Computed values

Crystal & System & Functional & Remark & Result \\
\hline
non-crystalline InGaZnO4 & O atom (of those within 4 Å) whose 1s level changes most at an O vacancy holding one H (charge +1) & r²SCAN & such values missed their lab check; a learned potential made the glass; some sites aren't minima in HSE06; some sites include a lasting rearrangement of the glass & size of the quadrupole coupling C_Q of ¹⁷O (mean over 48 sites) 3.58 MHz; size of the quadrupole coupling C_Q of ¹⁷O (lowest of 48 sites) 1.07 MHz; size of the quadrupole coupling C_Q of ¹⁷O (highest of 48 sites) 6.89 MHz; scatter (1σ) of the size of the quadrupole coupling C_Q of ¹⁷O (over 48 sites) 1.52 MHz; size of the quadrupole coupling C_Q of ¹⁷O (mean over the 3 sites where it's bonded to 1 Ga and 2 Zn) 4.24 MHz; size of the quadrupole coupling C_Q of ¹⁷O (mean over the 3 sites where it's bonded to 2 In and 1 Ga) 5.53 MHz \\
gallium zinc oxide (amorphous, 2 Ga per 1 Zn) & hydroxyl's O at interstitial H (charge +1) & LAK on r2SCAN geometries & such values missed their lab check; a learned potential made the glass; some sites include a lasting rearrangement of the glass & size of the quadrupole coupling C_Q of ¹⁷O (mean over 6 sites) 5.20 MHz; size of the quadrupole coupling C_Q of ¹⁷O (lowest of 6 sites) 3.66 MHz; size of the quadrupole coupling C_Q of ¹⁷O (highest of 6 sites) 6.13 MHz; scatter (1σ) of the size of the quadrupole coupling C_Q of ¹⁷O (over 6 sites) 0.94 MHz \\
a-InGaZnO (In:Ga:Zn = 1:3:2) & hydroxyl's O at an O vacancy holding two H (charge +2) & r²SCAN & such values missed their lab check; a learned potential made the glass; some sites include a lasting rearrangement of the glass & size of the quadrupole coupling C_Q of ¹⁷O (mean over 6 sites) 6.78 MHz; size of the quadrupole coupling C_Q of ¹⁷O (lowest of 6 sites) 5.94 MHz; size of the quadrupole coupling C_Q of ¹⁷O (highest of 6 sites) 7.78 MHz; scatter (1σ) of the size of the quadrupole coupling C_Q of ¹⁷O (over 6 sites) 0.74 MHz \\
amorphous In-Ga-Zn oxide (In:Ga:Zn = 3:1:2) & hydroxyl's O at interstitial H (charge +1) & HSE06 on r2SCAN geometries & such values missed their lab check; a learned potential made the glass; some sites aren't minima in HSE06; some sites include a lasting rearrangement of the glass & size of the quadrupole coupling C_Q of ¹⁷O (mean over the 5 sites where it's bonded to 3 In) 5.33 MHz \\
amorphous In-Ga-Zn oxide (In:Ga:Zn = 2:1:1) & O atom (of those within 4 Å) whose 1s level changes most at an O vacancy (charge 0) & r²SCAN & such values missed their lab check; a learned potential made the glass; some sites may ionize in a larger cell; some sites include a lasting rearrangement of the glass & size of the quadrupole coupling C_Q of ¹⁷O (mean over 27 sites) 3.31 MHz; size of the quadrupole coupling C_Q of ¹⁷O (lowest of 27 sites) 1.72 MHz; size of the quadrupole coupling C_Q of ¹⁷O (highest of 27 sites) 5.88 MHz; scatter (1σ) of the size of the quadrupole coupling C_Q of ¹⁷O (over 27 sites) 1.26 MHz; size of the quadrupole coupling C_Q of ¹⁷O (mean over the 4 sites where it's bonded to 2 In and 1 Ga) 3.93 MHz; size of the quadrupole coupling C_Q of ¹⁷O (mean over the 5 sites where it's bonded to 2 In, 1 Ga and 1 Zn) 2.86 MHz \\
indium zinc oxide (amorphous, 1 In per 1 Zn) & hydroxyl's O at interstitial H (charge +1) & HSE06 on r2SCAN geometries & such values missed their lab check; a learned potential made the glass; some sites aren't minima in HSE06; most sites include a lasting rearrangement of the glass & size of the quadrupole coupling C_Q of ¹⁷O (mean over the 3 sites where it's bonded to 1 In and 2 Zn) 5.71 MHz; size of the quadrupole coupling C_Q of ¹⁷O (mean over the 3 sites where it's bonded to 3 Zn) 3.87 MHz \\
a-InGaZnO (In:Ga:Zn = 1:3:6) & hydroxyl's O at an O vacancy holding two H (charge +2) & r²SCAN & such values missed their lab check; a learned potential made the glass; some sites aren't minima in HSE06; some sites include a lasting rearrangement of the glass & size of the quadrupole coupling C_Q of ¹⁷O (mean over 4 sites) 6.07 MHz; size of the quadrupole coupling C_Q of ¹⁷O (lowest of 4 sites) 4.34 MHz; size of the quadrupole coupling C_Q of ¹⁷O (highest of 4 sites) 7.38 MHz; scatter (1σ) of the size of the quadrupole coupling C_Q of ¹⁷O (over 4 sites) 1.39 MHz \\
indium zinc oxide (amorphous, 1 In per 3 Zn) & O atom (of those within 4 Å) whose 1s level changes most at an O vacancy (charge +2) & LAK on r2SCAN geometries & such values missed their lab check; a learned potential made the glass; some sites include a lasting rearrangement of the glass & size of the quadrupole coupling C_Q of ¹⁷O (mean over the 3 sites where it's bonded to 4 Zn) 3.19 MHz \\
a-InGaZnO (In:Ga:Zn = 1:2:1) & hydroxyl's O at interstitial H (charge -1; with two electrons trapped on metals) & HSE06 on r2SCAN geometries & such values missed their lab check; a learned potential made the glass; some sites may ionize in a larger cell; most sites include a lasting rearrangement of the glass; most sites are probably less stable than at charge +1 & size of the quadrupole coupling C_Q of ¹⁷O (mean over 16 sites) 5.85 MHz; size of the quadrupole coupling C_Q of ¹⁷O (lowest of 16 sites) 3.84 MHz; size of the quadrupole coupling C_Q of ¹⁷O (highest of 16 sites) 7.77 MHz; scatter (1σ) of the size of the quadrupole coupling C_Q of ¹⁷O (over 16 sites) 1.07 MHz; size of the quadrupole coupling C_Q of ¹⁷O (mean over the 3 sites where it's bonded to 1 Ga and 1 Zn) 6.61 MHz; size of the quadrupole coupling C_Q of ¹⁷O (mean over the 5 sites where it's bonded to 1 In and 1 Ga) 5.62 MHz \\
a-InGaZnO (In:Ga:Zn = 4:2:3) & O atom (of those within 4 Å) whose 1s level changes most at interstitial H (charge -1) & HSE06 on r2SCAN geometries & such values missed their lab check; a learned potential made the glass; some sites include a lasting rearrangement of the glass; most sites probably have a lower form & size of the quadrupole coupling C_Q of ¹⁷O (mean over 23 sites) 3.66 MHz; size of the quadrupole coupling C_Q of ¹⁷O (lowest of 23 sites) 1.36 MHz; size of the quadrupole coupling C_Q of ¹⁷O (highest of 23 sites) 5.91 MHz; scatter (1σ) of the size of the quadrupole coupling C_Q of ¹⁷O (over 23 sites) 1.37 MHz \\